According to one-shot HSE06 on r²SCAN+rVV10 orbitals and geometries, a freestanding (110)-oriented rutile GeO2 (P42/mnm) film 4 cation layers thick (both in-plane lattice parameters strained by -2%, bare faces) (remark: this method missed its lab check; the k-mesh can miss a band edge) has an ionisation energy (from the bulk band edge, mean of both faces) of 9.67 eV.
At the r²SCAN+rVV10 level, ferroelectric Pca21-phase HfO2 with uncompensated V_O (3.12% of O sites) ((111) film at -2% biaxial strain, Hf32O62 cell, uniform polarization reversal with the polar and spacer layers swapping roles) shows a mean travel of the anions relative to the cations of 0.605 Å and an effective charge of an anion over its travel of -2.02 e.
According to r²SCAN+rVV10, an O vacancy near the interface of amorphous Al2O3 on amorphous InGa3Zn2O8 (1.7 Å into the amorphous InGa3Zn2O8 from interface 2, total charge 0, reaction: the O vacancy + H2 → 2 H on its cations) (remark: one path at one site in one model; more than one step, with one saddle converged; not checked against measurements) has a forward barrier of 1.08 eV and a reverse barrier of 1.20 eV.
According to r²SCAN, wurtzite GaN with Li on 4.17% of the cation sites and Hf on 8.33% of the cation sites (stress-free, one quasi-random Ga42Hf4Li2N48 cell) (remark: the same calculation in r2SCAN+rVV10 missed its lab check) has an optical permittivity perpendicular to c of 5.53 and an optical permittivity along c of 5.70.
According to harmonic transition-state theory on rev-vdW-DF2, the surface reaction W(CH3)2_ads → W(CH3)_ads + CH3_ads on tetragonal WSi2(112), Si termination (remark: this method missed its lab check on barriers; no saddle, as the path falls straight to the products) has a log10 of the backward rate constant in s⁻¹ (300 °C, per site at unit coverages) of 6.3.
At the r²SCAN+rVV10 level, the removal of one surface atom as RuO3(g) on Ru(0001) slab, initially bare, with O surface coverage of 7.9 atoms per square nanometre (surface area of 0.76 nm² per cell) (remark: not checked against measurements; an upper bound) shows a removal energy (at the easiest site found, with any ligands taken from the surface) of 9.12 eV.
At the harmonic transition-state theory on optB88-vdW//rev-vdW-DF2 level, AlH(CH3)* → AlH* + CH3* on Al-terminated Al3Ti(110) (remark: the same calculation in rev-vdW-DF2 missed its lab check on barriers; the saddle is mainly another motion than the bond's breaking) shows a log10 of the forward rate constant in s⁻¹ (200 °C) of 6.9, a log10 of the forward rate constant in s⁻¹ (300 °C) of 7.9, a log10 of the forward rate constant in s⁻¹ (400 °C) of 8.6 and a log10 of the backward rate constant in s⁻¹ (300 °C, per site at unit coverages) of 11.4.
According to HSE06 on r²SCAN geometries, an O atom (bonded to 2 In and 1 Ga; 2.54 Å from the defect) at interstitial H (charge -1; as H on metal; nearest metals In at 1.8 Å, In at 2.1 Å, Ga at 3.3 Å, Zn at 3.4 Å and In at 3.6 Å) in amorphous In-Ga-Zn oxide (In:Ga:Zn = 2:2:1) (remark: such values missed their lab check; a learned potential made the glass; usually not the lowest form at this charge) has a quadrupole coupling C_Q of ¹⁷O of 5.50 MHz.